DFT results

* NaBaGaSe₃ [Pnma, No. 62]: r2SCAN+rVV10 occupied Se 4p band center relative to the valence band maximum -1.89 eV
* Ca₅Pd₂Ag [I4/mcm, No. 140]: r2SCAN calculated band gap E_g 0.00 eV
* La3NiGa8Al2 [Pmmm]: r2SCAN Al quadrupolar coupling constant C_Q (absolute value) 10.9 MHz, maximum aluminum nuclear quadrupole resonance (NQR) frequency 3.18 MHz
* ScGeF₇ [P2₁/m, No. 11]: r2SCAN ρ 3.80 g/cc
* BaCu₄Al₂ [I4/mcm, No. 140]: r2SCAN Ba 5p electron count per atom (filled states) 5.9, occupied Ba 5p band center relative to the Fermi level -13.49 eV, Cu 3d electron count per atom (filled states) 9.7, occupied Cu 3d band center relative to the Fermi level -3.23 eV, Al 3p electron count per atom (filled states) 2.8, occupied Al 3p band center relative to the Fermi level -2.69 eV
* Ca₄LaAg₅ [P4/mmm, No. 123]: r2SCAN average atomic basin volume of calcium from Bader analysis 15.2 Å^3, average atomic basin volume of lanthanum from Bader analysis 24.7 Å^3, average atomic basin volume of silver from Bader analysis 34.0 Å^3
* InGa₂Sn [P4/mmm, No. 123]: r2SCAN average partial charge on indium by Bader partitioning 0.16 e, average partial charge on gallium by Bader partitioning -0.06 e, average partial charge on tin by Bader partitioning -0.03 e
* Ti₅VFe₄ [P4/mmm, No. 123]: r2SCAN average atomic basin volume of titanium from Bader analysis 10.0 Å^3, average atomic basin volume of vanadium from Bader analysis 16.7 Å^3, average atomic basin volume of iron from Bader analysis 16.6 Å^3